* (101) surface of α-cristobalite SiO2 with 4.9 Q³ silanols/nm², band of the Hf-Cl stretch of Cl bonded to Hf (the lower in wavenumber of 2 such; one mode per cell) at the reacting site after the step Ta-O-H* + HfCl4 → Ta-O-HfCl3* + HCl (earlier: TaCl5 binds at O-H and loses Cl as HCl, then H2O replaces the grafted group's Cl with OH, releasing HCl (four times)), 1.6 nm² cell: rev-vdW-DF2 (remark: not checked against measurements; the product may have lower forms; less sure, as it couples to atoms that were held) infrared intensity per cell for polarization perpendicular to the surface 0.1 km/mol